Simulation summary

DD-RSH-CAM gives the point defect Agᵢ in antimonselite (Sb₂Se₃) a shortest Ag–Se separation, defect charge +3 of 2.55 Å, a shortest Ag–Se separation, defect charge +1 of 2.52 Å and a shortest Ag–Se separation, defect charge -1 of 2.64 Å.